DFT results

At the HSE06 on r²SCAN+rVV10 geometries level, La in place of Al at the 180° domain wall on (10-10) in wurtzite AlN (the zigzag inversion boundary IDB*, charge 0, one defect per 185 Å² of wall, wall moving held flat) (remark: not checked against measurements; the path didn't fully converge) shows a barrier to the wall stepping through the defect in the more favorable direction of 5.914 eV, a migration barrier for the domain-wall step through the defect, harder direction of 6.032 eV, a highest overall energy barrier for domain-wall motion past the defect in the easier direction of 6.056 eV and a highest overall energy barrier for domain-wall motion past the defect in the harder direction of 6.120 eV.